With RPBE, we obtain for the Ti-doped (101̄2)[12̄10] symmetric tilt GB in hcp Ru (one solute atom per 0.69 nm²) (remark: only its sign in r2SCAN was checked against measurements) a Rice-Wang change in the work of separation per solute atom (negative if embrittling) (solute left where the cleavage finds it) of -0.04 eV.

Calculations on the Σ3 (112)[11̄0] symmetric tilt CSL boundary in CsCl-type RuAl with Ru substituted by P (one solute atom per 0.87 nm²) with RPBE (remark: not checked against measurements) yield a Rice-Wang change in the work of separation per solute atom (negative if embrittling) (solute at its most stable site on either fracture surface) of -3.06 eV.

With r²SCAN, we obtain for phosphorus at the Σ5 (310)[001] symmetric tilt grain boundary in fcc rhodium (one solute atom per 0.91 nm²) (remark: only its sign was checked against measurements) a Rice-Wang change in the work of separation per solute atom (negative if embrittling) (solute at its most stable site on either fracture surface) of -0.81 eV and a change in the work of separation per area (solute at its most stable site on either fracture surface) of -0.14 J/m².

Calculations on Zr at the Σ9 (114)[1-10] symmetric tilt grain boundary in bcc Mo (one solute atom per 0.84 nm²) with PBEsol (remark: only its sign in r2SCAN was checked against measurements) yield a Rice-Wang change in the work of separation per solute atom (negative if embrittling) (solute at its most stable site on either fracture surface) of 0.25 eV.